Computed values

compound; symmetry; case; theory; remark; result; measured
rhombohedral Hf₂ZnN; R3̄m; biaxially strained by +1.2% in the (0001) plane; HSE; -; "D(E) averaged from about 0.2 eV below to about 0.2 eV above EF 0.281 states/eV per atom; total energy per atom referenced to zero strain 3.939 meV atom⁻¹; average in-plane stress (tensile positive) 3.643 GPa"; -
trigonal WTa₂Mo₆; P3̄1m; -; HSE; -; D(E) averaged from about 0.2 eV below to about 0.2 eV above EF 0.362 states/eV per atom; -
B2 CoFe; Pm3̄m; +2.4% biaxial strain in (110), no Poisson relaxation; rev-vdW-DF2; -; "D(E) averaged from about 0.2 eV below to about 0.2 eV above EF 0.857 states/eV per atom; average Fermi velocity 3.468 10⁵ m/s; spin polarisation in the vicinity of the Fermi level -62.65 %; maximum local spin moment 2.763 μ_B; total energy per atom referenced to zero strain 18.41 meV atom⁻¹; average in-plane stress (tensile positive) 10.36 GPa"; unstrained CoFe (Pm-3m): ordered moment = 2.9 μB (for Fe, ordered alloy, neutron diffraction and magnetometer)
CaRhPtO6; P312; -; GGA-PBEsol; -; "D(E) averaged from about 0.2 eV below to about 0.2 eV above EF 0.455 states/eV per atom; spin polarisation in the vicinity of the Fermi level -17.72 %; isotropic shear modulus μ (Hill approximation) 43.91 GPa; Hill-averaged Young's modulus 115.6 GPa; elastic stiffness c11 217.7 GPa; elastic stiffness c12 119.7 GPa"; -
Ca2Au2CoNiP4; C222; -; HISS; doubtful: the cell isn't fully relaxed; "D(E) averaged from about 0.2 eV below to about 0.2 eV above EF 0.140 states/eV per atom; spin polarisation in the vicinity of the Fermi level 10.26 %; maximum local spin moment 1.886 μ_B"; -
cubic LaYCu₄; F4̄3m; at the lattice parameters of LaYRu₄; WC; -; D(E) averaged from about 0.2 eV below to about 0.2 eV above EF 1.039 states/eV per atom; -
Ba2N2H; C2/c; -; GGA-PBEsol; -; D(E) averaged from about 0.2 eV below to about 0.2 eV above EF 0.411 states/eV per atom; -
CoNi3Ag2; P2/m; -; r²SCAN; -; "D(E) averaged from about 0.2 eV below to about 0.2 eV above EF 0.712 states/eV per atom; spin polarisation in the vicinity of the Fermi level -61.66 %; maximum local spin moment 2.152 μ_B"; -
hexagonal NbNiSn; P6₃/mmc; -; LDA; -; D(E) averaged from about 0.2 eV below to about 0.2 eV above EF 0.856 states/eV per atom; -
cubic Mn₃Cu; Pm3̄m; at the lattice parameters of Mn₃Pt; r²SCAN; -; "D(E) averaged from about 0.2 eV below to about 0.2 eV above EF 0.752 states/eV per atom; average Fermi velocity 2.985 10⁵ m/s; spin polarisation in the vicinity of the Fermi level -63.38 %; maximum local spin moment 3.617 μ_B"; -
rhombohedral BaNi₂Cd; R3̄m; -; r²SCAN; -; "D(E) averaged from about 0.2 eV below to about 0.2 eV above EF 0.648 states/eV per atom; average Fermi velocity 4.710 10⁵ m/s"; -
CsCl-type nickel monoaluminide; -; uniaxial [110] strain of -2%; LDA; -; "D(E) averaged from about 0.2 eV below to about 0.2 eV above EF 0.394 states/eV per atom; average Fermi velocity 7.278 10⁵ m/s; total energy per atom referenced to zero strain 3.957 meV atom⁻¹; σ_uniaxial (tensile > 0) -5.202 GPa"; -
anti-CdCl2-type diyttrium carbide; -; -; WC; -; "D(E) averaged from about 0.2 eV below to about 0.2 eV above EF 0.933 states/eV per atom; average Fermi velocity 2.137 10⁵ m/s"; -
TaCuNi; P63/mmc; on the lattice of TaIrNi; LDA; -; "D(E) averaged from about 0.2 eV below to about 0.2 eV above EF 0.726 states/eV per atom; maximum local spin moment 0.000 μ_B"; -
TaRu5Si4; P4/mmm; at 2 GPa; r2SCAN+SOC; -; D(E) averaged from about 0.2 eV below to about 0.2 eV above EF 0.344 states/eV per atom; -
trigonal SiGe₄C; P3m1; P = 6 GPa; GGA-PBEsol; -; D(E) averaged from about 0.2 eV below to about 0.2 eV above EF 0.129 states/eV per atom; -